Computed values

Compound	System	Functional	Result
gaseous Zn(NH2)	name: amidozinc	ωB97X-D3(BJ)	Zn-N distance 1.881 Å
gaseous Zn(NCO)⁺	singlet, cation of: (isocyanato)zinc	ωB97X-D3(BJ)	Zn-N distance 1.781 Å
gaseous Zn(acnac)2	acnac: 4-methylamino-3-penten-2-onato	PBE0-D3(BJ)	Zn-N distance (centre to ligand) 1.971 Å; Zn-O distance (centre to ligand) 1.943 Å; intrinsic atomic orbital charge on the central Zn 1.49 e; Bader charge on the central Zn 1.29 e